DFT results

According to r2SCAN, amorphous Mo49Si29Al22 (remark: a learned potential made the glass; this method failed its lab check) has a thermal conductivity at 300 K of 4.05 W/m·K, a κe at 300 K of 3.41 W/m·K and a κph at 300 K of 0.64 W/m·K.

At the r2SCAN level, amorphous WZr (atomic ratio W:Zr = 52:48) (remark: a learned potential made the glass; this method failed its lab check) shows a thermal conductivity at 300 K of 5.41 W/m·K, a κe at 300 K of 4.89 W/m·K and a κph at 300 K of 0.52 W/m·K.

According to r2SCAN, amorphous WAlNi (atomic ratio W:Al:Ni = 65:19:16) (remark: a learned potential made the glass; some cells are partly ordered; this method failed its lab check) has a thermal conductivity at 300 K of 5.03 W/m·K, a κe at 300 K of 4.53 W/m·K and a κph at 300 K of 0.50 W/m·K.

According to r2SCAN, amorphous Ni63Ir28P9 (remark: a learned potential made the glass; some cells are partly ordered; this method failed its lab check) has a thermal conductivity at 300 K of 8.05 W/m·K, a κe at 300 K of 7.41 W/m·K and a κph at 300 K of 0.64 W/m·K.